Formula  Space group  Case  Theory  Ionization energy [eV]
(112̄0)-oriented NaInF₄ surface  R3̄m, #166  5.8 Å film  LDA  9.26
(112̄0)-oriented Ga₂AlAsSb₂ surface  P3m1, #156  8.5 Å film  LDA  4.98